## SiO2 on Si(001) under 1.5% biaxial tension, Si atom (bonded to 4 O at 1.61 to 1.63 Å; 1.1 Å into the amorphous SiO2 from the interface) in a stack
HSE06 hybrid DFT results
remark: one small model of the interface
intrinsic-atomic-orbital (IAO) charge of Si (ground state): 1.83 e